DFT results

Within SevenNet-l3i5 (machine-learned potential), monoclinic InGaTeSe (P2/m) (remark: doubtful: the cell and its end members may not have kept one structure) is found to have an energy of mixing from InGaTe2 and InGaSe2 in the P2/m structure of 17.76 meV/atom.